Computed values

compound; space group; system; lab value; functional; calculated band gap Eg [eV]
Ag-Pt-Au compound Ag3PtAu2; C2; -; -; optB88-vdW; 0.0
akimotoite (magnesium metasilicate); R-3; -; MgSiO3 (enstatite, Pbca): band gap = 8.8 eV (300 K, normal-incidence specular reflectance); GW (G0W0 from PBE); 8.5
ordered AlP0.4As0.6(11-20) slab; R3m; d_slab = 7.9 Å; -; DFT-HSE06; 1.9
Al2SeS; P-3m1; sheet, 3 layers; -; HSE06@PBE; 2.2